Calculated properties

[PBEsol] TaSi3C4 (Amm2), Nb substituting for Ta, 1 in 4: density of states within about 0.4 eV of the Fermi level = 0.282 states/eV per atom
[SOGGA] CoFe₄Sb₄ (I4/m, tetragonal): density of states within about 0.4 eV of the Fermi level = 1.030 states/eV per atom, spin polarisation near the Fermi level = -32.41 %, largest spin moment on one atom = 1.882 μB
[HSE06] TaBa₂S₂Se₂ (I4/mmm, tetragonal), neutral sulfur-on-selenium antisite, 35-atom host supercell: density of states within about 0.4 eV of the Fermi level = 0.336 states/eV per atom
[PBEsol] In₂Cu₁₇ (R3̄m, rhombohedral), lithium at the copper position (14-fold site), substituted fraction x = 1/34: density of states within about 0.4 eV of the Fermi level = 0.346 states/eV per atom
[r²SCAN+rVV10] WV2O6 (P42/mnm), Mn substituting for W, 1 in 4: density of states within about 0.4 eV of the Fermi level = 0.365 states/eV per atom, spin polarisation near the Fermi level = 99.12 %, net spin moment of the cell = 17 μB, largest spin moment on one atom = 3.701 μB
[PBEsol] Fe7Ni2 (P-3m1), Al substituting for Ni, 1 in 8: density of states within about 0.4 eV of the Fermi level = 1.069 states/eV per atom, spin polarisation near the Fermi level = -39.60 %, net spin moment of the cell = 74.51 μB, largest spin moment on one atom = 2.667 μB
[r2SCAN] Ga₂Zn₃Ge₃N₈ (Cmm2, orthorhombic): density of states within about 0.4 eV of the Fermi level = 0.034 states/eV per atom
[PBEsol] GaNi₁₄Ir (Amm2, orthorhombic): density of states within about 0.4 eV of the Fermi level = 1.495 states/eV per atom, spin polarisation near the Fermi level = -47.99 %, largest spin moment on one atom = 0.678 μB
[PBEsol] Cu₂BaSi (Pmmn, orthorhombic): density of states within about 0.4 eV of the Fermi level = 0.453 states/eV per atom
[vdW-DF-cx] Ru₂Si (Pnma, orthorhombic), lead at the ruthenium position (site 1 of 2), 12.5% Pb-doped: density of states within about 0.4 eV of the Fermi level = 0.680 states/eV per atom
[HSEsol] Hf3NbTi2C6 (C2/m), neutral Ti vacancy, 24-atom cell: density of states within about 0.4 eV of the Fermi level = 0.252 states/eV per atom
[PBEsol] CuCoSr₂P₂ (P6̄m2, hexagonal), neutral missing strontium atom, 24-atom host supercell: density of states within about 0.4 eV of the Fermi level = 0.655 states/eV per atom, spin polarisation near the Fermi level = -18.01 %, largest spin moment on one atom = 0.943 μB
[r2SCAN] Ti3B4 (Immm), Br substituting for B (3-fold site), 25% Br: density of states within about 0.4 eV of the Fermi level = 0.348 states/eV per atom
[r2SCAN] Sc5Te8 (C2/m), neutral Sc vacancy (site 1 of 3), 26-atom cell: density of states within about 0.4 eV of the Fermi level = 0.523 states/eV per atom
[rVV10] Cu₂YSb₂S₂O₄ (I4/mmm, tetragonal): density of states within about 0.4 eV of the Fermi level = 0.342 states/eV per atom
[r2SCAN] ZnCu₂Sr₂ (C2/m, monoclinic): density of states within about 0.4 eV of the Fermi level = 0.499 states/eV per atom
[HISS] SnZnCu₁₄ (Amm2, orthorhombic): density of states within about 0.4 eV of the Fermi level = 0.215 states/eV per atom
[OFR2] Nb4Cr4CN3 (Amm2), S substituting for N (site 2 of 2), 1 in 6: density of states within about 0.4 eV of the Fermi level = 0.430 states/eV per atom
[PBEsol] Y4ScSe7 (Cm), neutral Y vacancy (site 2 of 4), 36-atom cell: density of states within about 0.4 eV of the Fermi level = 0.025 states/eV per atom
[optPBE-vdW] Sn₃InIr₂Ca₂ (Cm, monoclinic), neutral tin self-interstitial, 32-atom host supercell: density of states within about 0.4 eV of the Fermi level = 0.372 states/eV per atom
[HSE06] SnAlGa₅ (P4/mmm, tetragonal), neutral gallium-on-tin antisite, 28-atom host supercell: density of states within about 0.4 eV of the Fermi level = 0.350 states/eV per atom
[PBEsol] Sn₂VTa₅ (P4̄m2, tetragonal), indium at the tin position, substituted fraction x = 1/8: density of states within about 0.4 eV of the Fermi level = 1.115 states/eV per atom
[HISS] GaPt₂Ti (Pmmn, orthorhombic), neutral missing gallium atom, 32-atom host supercell: density of states within about 0.4 eV of the Fermi level = 0.338 states/eV per atom
[HSE06] CuLa₃ (Pnma, orthorhombic), cobalt at the copper position, 12.5% Co-doped: density of states within about 0.4 eV of the Fermi level = 0.974 states/eV per atom